{"formula": "InMnO3", "sg": "P63/mmc", "xc": "DFT-PBEsol", "remark": "not the ground state", "magnetic moment [μB/atom]": 0.74}
{"formula": "MnCdCl4", "case": "sheet, lattice fixed to that of MgCdCl4", "xc": "DFT-PBE", "magnetic moment [μB/atom]": 0.83}